Calculated properties

Pt9Cr2Hf (space group P4/mmm) was studied in DFT-r2SCAN (remark: metallic, and in good metals electrons carry most of the heat), where its bulk/shear modulus ratio equals 2.55, its longitudinal sound velocity equals 4.44 km/s, its transverse sound velocity equals 2.25 km/s, its Debye-averaged speed of sound equals 2.53 km/s, its Debye characteristic temperature equals 303 K and its κ_min equals 0.81 W/m·K.
Within r2SCAN+rVV10, SrTe2F10 (space group C2/c) is found to have a mh at 25° to the (001) plane normal of 1.3 m₀, a mh* (∥ b) of 3.9 m₀ and a hole effective mass along [10−1] of 16 m₀.